DFT results

We ran HSE06@PBE on a two-dimensional structure of GaS and found that its E$_{vac}$ − E$_{VBM}$ is 6.84 eV. We ran PBEsol on a sheet of Sb2SeTe2 (+1% uniaxial strain along a shortest lattice vector) (remark: doubtful) and found that its E$_{vac}$ − E$_{VBM}$ is 5.48 eV. We ran PBEsol on a two-dimensional structure of PtS$_4$Se$_4$Sn$_2$Zr and found that its E$_{vac}$ − E$_{VBM}$ is 5.88 eV. We ran SCAN on a two-dimensional structure of Hf$_2$S$_5$SeZr and found that its E$_{vac}$ − E$_{VBM}$ is 6.46 eV. When a two-dimensional structure of SSeV (-0.5% biaxial strain in its plane) is calculated with PBE (remark: doubtful), the E$_{vac}$ − E$_{VBM}$ is 5.85 eV. When a two-dimensional structure of ordered WSe$_{1.5}$Te$_{0.5}$ is calculated with HSE06@PBE (remark: doubtful), the E$_{vac}$ − E$_{VBM}$ is 4.89 eV. We ran rev-vdW-DF2 on a two-dimensional structure of HfSe$_2$ and found that its E$_{vac}$ − E$_{VBM}$ is 5.60 eV. We ran PBE on a sheet of GaP and found that its E$_{vac}$ − E$_{VBM}$ is 5.33 eV. When a sheet of GeSb2Se2Te2 is calculated with r²SCAN+rVV10 (remark: doubtful), the E$_{vac}$ − E$_{VBM}$ is 5.92 eV. When a two-dimensional structure of AlSe (on the lattice of GaSe) is calculated with r2SCAN, the E$_{vac}$ − E$_{VBM}$ is 6.02 eV. We ran LDA on a two-dimensional structure of ordered Sn$_{0.5}$Ge$_{0.5}$Te (+2% biaxial strain in its plane) (remark: doubtful) and found that its E$_{vac}$ − E$_{VBM}$ is 4.37 eV. We ran PBEsol on a sheet of Al4Te2SeS (remark: doubtful) and found that its E$_{vac}$ − E$_{VBM}$ is 5.03 eV. We ran LAK on a two-dimensional structure of MoSSe (remark: doubtful) and found that its E$_{vac}$ − E$_{VBM}$ is 5.63 eV. We ran PBEsol on a sheet of ZnPbO2 (remark: doubtful) and found that its E$_{vac}$ − E$_{VBM}$ is 3.95 eV. We ran PBEsol on a sheet of SnZnTe2 (remark: doubtful) and found that its E$_{vac}$ − E$_{VBM}$ is 5.64 eV. We ran PBEsol on a two-dimensional structure of BiSbSc$_2$Se$_4$Te$_2$ (-1% biaxial strain in its plane) (remark: doubtful) and found that its E$_{vac}$ − E$_{VBM}$ is 4.50 eV. When a two-dimensional structure of ClNZr (-0.75% uniaxial strain in its plane, at right angles to a shortest lattice vector) is calculated with r2SCAN, the E$_{vac}$ − E$_{VBM}$ is 6.93 eV. When a two-dimensional structure of ordered PbS$_{0.5}$Se$_{0.5}$ is calculated with PBE, the E$_{vac}$ − E$_{VBM}$ is 4.25 eV. We ran r2SCAN on a two-dimensional structure of ordered In$_{0.5}$Ga$_{0.5}$Se (+3.2% uniaxial strain along a shortest lattice vector) (remark: doubtful) and found that its E$_{vac}$ − E$_{VBM}$ is 6.07 eV. We ran PBE0@PBE on a two-dimensional structure of ordered As$_2$Se$_{1.5}$S$_{1.5}$ (+1% uniaxial strain along a shortest lattice vector) (remark: doubtful) and found that its E$_{vac}$ − E$_{VBM}$ is 6.22 eV. When a two-dimensional structure of In$_6$SSe$_5$ (+1% uniaxial strain along a shortest lattice vector) is calculated with PBE+D3(BJ) (remark: doubtful), the E$_{vac}$ − E$_{VBM}$ is 5.78 eV. When a two-dimensional structure of S$_2$W (+3.2% uniaxial strain in its plane, at right angles to a shortest lattice vector) is calculated with PBE, the E$_{vac}$ − E$_{VBM}$ is 5.64 eV. When a two-dimensional structure of ordered InTe$_{0.5}$Se$_{0.5}$ is calculated with PBEsol (remark: doubtful), the E$_{vac}$ − E$_{VBM}$ is 5.31 eV. When a two-dimensional structure of InSb$_3$Se$_4$Te$_2$ (on the lattice of BiSb3Se4Te2) is calculated with PBE (remark: doubtful), the E$_{vac}$ − E$_{VBM}$ is 5.37 eV. We ran r²SCAN+rVV10 on a two-dimensional structure of GeS$_4$Sb$_2$ (+1.2% uniaxial strain in its plane, at right angles to a shortest lattice vector) (remark: doubtful) and found that its E$_{vac}$ − E$_{VBM}$ is 5.18 eV. When a sheet of Al2SeS is calculated with LDA, the E$_{vac}$ − E$_{VBM}$ is 6.06 eV. We ran HSE06 on a two-dimensional structure of ordered W$_{0.5}$Mo$_{0.5}$S$_2$ (+4% biaxial strain in its plane) and found that its E$_{vac}$ − E$_{VBM}$ is 6.04 eV. We ran PBE0@PBE on a sheet of Bi2Te2Se (+2.4% biaxial strain in its plane) and found that its E$_{vac}$ − E$_{VBM}$ is 6.20 eV. We ran TPSS on a two-dimensional structure of BiInSe$_3$ (remark: doubtful) and found that its E$_{vac}$ − E$_{VBM}$ is 5.76 eV. We ran optB88-vdW on a sheet of PbSe and found that its E$_{vac}$ − E$_{VBM}$ is 4.73 eV. We ran PBEsol on a sheet of InS and found that its E$_{vac}$ − E$_{VBM}$ is 5.75 eV. When a two-dimensional structure of S$_6$SiSn$_2$ is calculated with PBEsol, the E$_{vac}$ − E$_{VBM}$ is 6.54 eV.